Simulation summary

## Tl6AsPO8 (space group No. 143)
mTASK results
me*: 0.75 m₀

## Bi3SbS4Br4 (space group No. 1)
rVV10 results
me*: 0.27 m₀

## Mg2CdZnO4 (space group No. 115)
r2SCAN results
me*: 0.29 m₀

## AgPbTeF (space group P4/nmm)
rev-vdW-DF2 results
remark: doubtful
me*: 0.28 m₀

## Rb2PbF2Cl2 (space group No. 139)
r2SCAN results
me*: 0.60 m₀

## SrCa2F6 (space group No. 162)
vdW-DF3-opt2 results
me*: 0.57 m₀

## Rb2Pb2STe2 (space group C2/m)
PBEsol results
remark: doubtful
me*: 0.63 m₀

## Sc4TiO8 (space group C2/m)
PBEsol results
remark: doubtful
me*: 3.90 m₀

## CaAl2C2 (space group No. 164)
r2SCAN results
me*: 0.39 m₀

## Ba3Bi2Se6 (space group No. 166)
rVV10 results
me*: 0.27 m₀

## Y2OS2 (space group No. 36)
r²SCAN+D3(BJ) results
me*: 0.61 m₀

## InGaAl2P2Sb2 (space group P2)
LDA results
me*: 0.11 m₀

## CdSbSe3 (space group No. 148)
HSE06+D3(BJ) results
me*: 0.15 m₀

## KRbSe (space group No. 216)
r2SCAN results
me*: 0.34 m₀

## LaAgCdP2 (space group No. 156)
SCAN+rVV10 results
me*: 0.40 m₀

## Lu2HfO5 (space group No. 15)
r2SCAN results
remark: doubtful: two programs disagree under PBEsol
me*: 1.68 m₀